Simulation summary

Task: estimate the r2SCAN result for a Ga atom (bonded to 5 O; to 4 O without the defect; 2.58 Å from the defect) at interstitial H (charge -1; as a hydroxyl; nearest metals Ga at 2.5 Å, Zn at 2.5 Å, Ga at 2.6 Å, Ga at 2.7 Å and Ga at 2.9 Å) in Ga-Zn-O in the amorphous phase (Ga:Zn at. ratio 5:1) (remark: not checked against measurements; a learned potential made the glass; metals trap two of the electrons; without the cell's charged background, about 0.2 eV higher per unit of positive charge; with the core hole its sign may differ).
Answer: Ga 1s binding energy shift in the initial-state approximation, relative to the Ga mean in the pristine film -0.53 eV and Ga 1s binding energy shift in the initial-state approximation, relative to the same atom without the defect -0.26 eV

Task: estimate the r2SCAN result for a Ga atom (neighbours O at 1.83, 1.89, 1.95 and 2.08 Å; H at 1.79 Å; nearest metal In at 3.06 Å; 1.79 Å from the defect) at an O vacancy holding one H (charge +1; as H on metal; the missing O was bonded to 1 In, 1 Ga and 1 Zn; nearest metals Ga at 1.8 Å, In at 2.1 Å, Zn at 2.3 Å, Ga at 3.1 Å and In at 3.7 Å) in amorphous In-Ga-Zn-O (In:Ga:Zn = 3:2:1) (remark: not checked against measurements; a learned potential made the glass; without the cell's charged background, about 0.2 eV higher per unit of positive charge; with the core hole its sign may differ).
Answer: Ga 1s binding energy shift in the initial-state approximation, relative to the Ga mean in the pristine film 0.60 eV and Ga 1s binding energy shift in the initial-state approximation, relative to the same atom without the defect 0.77 eV

Task: estimate the r2SCAN result for a Ga atom (bonded to 4 O; 3.99 Å from the defect) at interstitial H (charge -1; as a hydroxyl; nearest metals Ga at 2.4 Å, Zn at 2.4 Å, Zn at 2.5 Å, Ga at 3.0 Å and Ga at 3.4 Å) in Ga-Zn-O in the amorphous phase (Ga:Zn at. ratio 2:1) (remark: not checked against measurements; a learned potential made the glass; metals trap two of the electrons; includes a lasting rearrangement of the glass; without the cell's charged background, about 0.2 eV higher per unit of positive charge; with the core hole its sign may differ).
Answer: Ga 1s binding energy shift in the initial-state approximation, relative to the Ga mean in the pristine film -0.19 eV and Ga 1s binding energy shift in the initial-state approximation, relative to the same atom without the defect -0.08 eV

Q: What does r2SCAN give for a Ga atom (with a share of the trapped electrons; neighbours O at 1.83, 1.99 and 1.99 Å; nearest metal Zn at 2.52 Å; 3.05 Å from the defect) at interstitial H (charge -1; as a hydroxyl; nearest metals Zn at 2.3 Å, Zn at 2.5 Å, Zn at 2.6 Å, Zn at 2.6 Å and Ga at 2.8 Å) in Ga-Zn-O in the amorphous phase (Ga:Zn at. ratio 1:1) (remark: not checked against measurements; a learned potential made the glass; metals trap two of the electrons; without the cell's charged background, about 0.2 eV higher per unit of positive charge; with the core hole its sign may differ)?
A: The Ga 1s binding energy shift in the initial-state approximation, relative to the Ga mean in the pristine film is -0.05 eV and the Ga 1s binding energy shift in the initial-state approximation, relative to the same atom without the defect is 0.02 eV.